Calculated properties

| formula | method | band offset CBM(second layer) − CBM(first layer) [eV] | calculated band gap E_g of the first layer [eV] | calculated band gap E_g of the second layer [eV] |
|---|---|---|---|---|
| β-Ga₂O₃/β-Al₀.₂₅In₀.₅Ga₁.₂₅O₃ heterojunction on β-Al₀.₂₅In₀.₂₅Ga₁.₅O₃(010) | a dielectric-dependent hybrid + SOC | -0.244 | 4.925 | 4.570 |